1. monoclinic WO2: vdW-DF3-opt2 W spin magnetic moment ms 0.00 Bohr magnetons
2. WTe2 in Pmn21: revTPSS W spin magnetic moment ms 0.00 Bohr magnetons
3. beta-tungsten oxide (W10O29): RPBE W spin magnetic moment ms 0.00 Bohr magnetons
4. Cl4 W1 in C2/m: rev-vdW-DF2 W spin magnetic moment ms 0.00 Bohr magnetons